DFT results

SrH<sub>2</sub>F<sub>4</sub> [#70]
functional: r2SCAN shifted to the HSE06 gap
refractive index n<sub>a</sub> at 589 nm: 1.41
refractive index n<sub>b</sub> at 589 nm: 1.39
refractive index at 589 nm for light polarized along c: 1.36

TiPt8Zn2 [C2/m]
functional: DFT-r2SCAN
unscreened free-carrier plasma energy ħω_p: 3.07 eV
minimum unscreened ħω_p over polarizations: 3.00 eV
localized surface plasmon resonance quality factor −ε<sub>1</sub>/ε<sub>2</sub> at 633 nm: 0.04
α<sub>s</sub> (opaque sample): 35 %
daylight transmittance of a 10 nm film: 13 %
width of the hyperbolic frequency range: 0.00 eV

Sr<sub>3</sub>B<sub>2</sub>N<sub>4</sub> [#221]
functional: r2SCAN with spin–orbit coupling
spin-orbit split-off energy: 0.025 eV
energy separation of the spin-split valence bands: 0.00 meV
linear-in-k valence-band spin-splitting parameter: 0.00 eV Å
energy separation of the spin-split conduction bands: 0.00 meV
conduction-band spin-splitting coefficient α: 0.00 eV Å

SnAuCu<sub>2</sub>Se<sub>4</sub> [#121]
functional: DFT-r2SCAN
remark: metallic, and in good metals electrons carry most of the heat
Pugh's ratio B/G: 3.70
P-wave velocity V<sub>P</sub>: 3.68 km/s
S-wave velocity V<sub>S</sub>: 1.64 km/s
v<sub>m</sub>: 1.85 km/s
Debye temp.: 192 K
minimum lattice thermal conductivity: 0.47 W/mK